DFT results

1. rhombohedral Lu2AsBi in R-3m, rhombohedral, in the Lu2PBi lattice: DFT-PBEsol density of states within about 0.2 eV of the Fermi level 0.229 states/eV per atom, mean Fermi velocity 6.833 10⁵ m/s
2. tetragonal YGa3Te4 in I422, tetragonal: r2SCAN+rVV10 density of states within about 0.2 eV of the Fermi level 0.344 states/eV per atom
3. orthorhombic titanium aluminide in Cmmm, orthorhombic: DFT-r2SCAN density of states within about 0.2 eV of the Fermi level 0.793 states/eV per atom
4. NbWSe4, two-dimensional structure, in-plane ε_xx = ε_yy = +1%: GFN1-xTB (tight binding) density of states within about 0.2 eV of the Fermi level 0.712 states/eV per atom, energy relative to the unstrained cell 1.715 meV/atom, mean in-plane stress, positive in tension 0.803 N/m
5. Co2YSi2 in I4/mmm, on the lattice of Co2HfSi2: DFT-PBE density of states within about 0.2 eV of the Fermi level 0.463 states/eV per atom, Drude plasma energy (mean over directions) 4.051 eV, Drude plasma energy (in the basal plane) 3.374 eV, Drude plasma energy (along c) 5.144 eV, resistivity times mean free path, ρλ (mean over directions) 14.38 10⁻¹⁶ Ω m², resistivity times mean free path, ρλ (in the basal plane) 18.17 10⁻¹⁶ Ω m²
6. hexagonal HfCoGa in P-62m, hexagonal, -3% biaxial strain parallel to (10-10): DFT (LDA) density of states within about 0.2 eV of the Fermi level 0.687 states/eV per atom
7. AgNi2Al in F-43m, at 6 GPa: optB88-vdW density of states within about 0.2 eV of the Fermi level 0.548 states/eV per atom, mean Fermi velocity 5.901 10⁵ m/s
8. trigonal Zr5TaC4 in P3m1, trigonal, at 4.5 GPa: DFT-r2SCAN density of states within about 0.2 eV of the Fermi level 0.488 states/eV per atom
9. trigonal TiMoSSe3 in P3m1, trigonal: DFT (LDA) density of states within about 0.2 eV of the Fermi level 0.240 states/eV per atom
10. trigonal ReSSe in P-3m1, trigonal, +3% biaxial strain parallel to (0001): r2SCAN+D3(BJ) density of states within about 0.2 eV of the Fermi level 1.065 states/eV per atom, mean in-plane stress, positive in tension 0.313 GPa
11. trigonal Sr2In2SnPb in P3m1, trigonal: DFT-r2SCAN density of states within about 0.2 eV of the Fermi level 0.270 states/eV per atom
12. cubic perovskite SrNbO3, uniaxially strained by +2% along [001], zero transverse strain: revTPSS (remark: doubtful) density of states within about 0.2 eV of the Fermi level 0.241 states/eV per atom
13. Mn4AuZn3 in P4/mmm, +1% uniaxial strain along [100], other dimensions held: LDA (VWN) density of states within about 0.2 eV of the Fermi level 0.720 states/eV per atom, spin polarisation near the Fermi level -34.12 %, largest spin moment on one atom 3.513 μB
14. ZrHfInC in P-6m2, on the lattice of ZrTiInC: DFT (LDA) density of states within about 0.2 eV of the Fermi level 0.271 states/eV per atom
15. CoCuSi2 in Pmn21, on the lattice of CoCuGe2: DFT-r2SCAN density of states within about 0.2 eV of the Fermi level 0.444 states/eV per atom
16. rhombohedral Zr4WC5 in R-3m, rhombohedral, uniaxially strained by +3% along [0001], zero transverse strain: DFT-PBEsol density of states within about 0.2 eV of the Fermi level 0.231 states/eV per atom, energy relative to the unstrained cell 15.51 meV/atom, uniaxial stress, positive in tension 13.71 GPa
17. CsCl-type AlRu: LDA+SOC density of states within about 0.2 eV of the Fermi level 0.745 states/eV per atom, mean Fermi velocity 5.759 10⁵ m/s
18. orthorhombic CrMoN2 in Pmm2, orthorhombic, -1.5% biaxial strain parallel to (001): DFT-PBE density of states within about 0.2 eV of the Fermi level 0.629 states/eV per atom, mean Fermi velocity 3.428 10⁵ m/s, energy relative to the unstrained cell 10.65 meV/atom, mean in-plane stress, positive in tension -12.48 GPa
19. ZrMoS4 in P-6m2, -2.4% biaxial strain in the (0001) plane: PBE+D3(BJ) (remark: doubtful) density of states within about 0.2 eV of the Fermi level 0.145 states/eV per atom
20. rhombohedral SrTi2HfO6 in R32, rhombohedral: DFT-PBE density of states within about 0.2 eV of the Fermi level 0.388 states/eV per atom, spin polarisation near the Fermi level 54.50 %, largest spin moment on one atom 0.663 μB
21. trigonal ZnGeNAs in P3m1, trigonal, at 5 GPa: DFT-PBEsol density of states within about 0.2 eV of the Fermi level 0.490 states/eV per atom
22. tetragonal TiCo2Al in P4/mmm, tetragonal: DFT (LDA) density of states within about 0.2 eV of the Fermi level 0.653 states/eV per atom, mean Fermi velocity 2.914 10⁵ m/s
23. Au in R-3m: DFT-r2SCAN density of states within about 0.2 eV of the Fermi level 0.279 states/eV per atom, mean Fermi velocity 13.63 10⁵ m/s
24. monoclinic AuCu3Sn4 in P2/m, monoclinic, +1.5% biaxial strain parallel to (001): WC density of states within about 0.2 eV of the Fermi level 0.327 states/eV per atom